Computed values

r2SCAN+rVV10 gives HfSe2 (space group R-3m) an upper limit of the phonon spectrum of 232 1/cm, a highest zone-centre LO frequency of 230 1/cm, a first moment of the normalized phonon density of states of 140 1/cm, a Debye temperature from the first moment of the phonon density of states of 268 K, a maximum phonon gap of 0 1/cm and a zero-point energy (ZPE) of 26.0 meV per atom.
r2SCAN+U predicts that rubidium nickel oxide (Rb$_{2}$NiO$_{2}$) (space group I4/mmm, no. 139) has a F$_{vib}$(50 K) of 38 meV per atom, a F$_{vib}$(100 K) of 33 meV per atom, a F$_{vib}$(200 K) of 10 meV per atom, a F$_{vib}$(298 K) of -24 meV per atom, a F$_{vib}$(600 K) of -166 meV per atom and a F$_{vib}$(1000 K) of -413 meV per atom.
r2SCAN+rVV10 predicts that Ga$_{2}$Se$_{2}$Te (space group Cc, no. 9) (at 300 K) has a cubic force at classical thermal amplitudes (% of harmonic) of 18, a percent 4-phonon contribution to τ⁻¹ of heat-carrying phonons of 21 and a percentage contribution of tunneling to thermal conductivity of 2.
DFT-r2SCAN gives AgB$_{3}$BaS$_{6}$ (space group Cc, no. 9) an electronic contribution to the dielectric constant of 4.55, a lattice contribution to the static dielectric constant of 2.70, a RI of 2.13, a birefringence of 0.431, an optical reflectivity at photon energies below E$_{g}$ of 0.131 and an electronic part of the polarisability (α$_{el}$) of 32.5 Å³ per formula unit.